DFT results

Calculations on the (001) surface of Fe8Co (I4/mmm) with r²SCAN yield a surface energy γ of 2.52 J/m².
Calculations on the (101) surface of Nb2C (Pbcn) with r²SCAN yield a surface energy γ of 3.02 J/m².
Calculations on the (010) surface of BaSbO2Br (Cmcm) with r2SCAN+rVV10 yield a surface energy γ of 0.48 J/m².
Calculations on the (312) surface of ditantalum silicide (I4/mcm) with r²SCAN yield a surface energy γ of 2.80 J/m².
With r2SCAN+rVV10, we obtain for the (101̄7) surface of ilmenite-type magnesium metagermanate a surface energy γ of 1.52 J/m².
Calculations on the (001) surface of AuGdTe₂ (P4̄2₁m) with r²SCAN yield a surface energy γ of 0.28 J/m².
With r2SCAN+rVV10, we obtain for the (301) surface of guanajuatite (bismuth(III) selenide) a surface energy γ of 0.32 J/m².
Calculations on the (101̄0) surface of Pd₃SrZn₂ (P6/mmm) with r²SCAN yield a surface energy γ of 1.20 J/m².
Calculations on the (102) surface of chalcopyrite BCuS₂ with r2SCAN+rVV10 yield a surface energy γ of 0.67 J/m².
With r²SCAN, we obtain for the (210) surface of CrFeO₆Te (P4̄2₁m) (remark: may be polar) a surface energy γ of 1.30 J/m².
With r²SCAN, we obtain for the (112) surface of Zr2Ni2Cu (Immm) (no spin) a surface energy γ of 1.88 J/m².
Calculations on the (0001) surface of AlSiSr (P6̄m2) with PBEsol yield a surface energy γ of 0.94 J/m².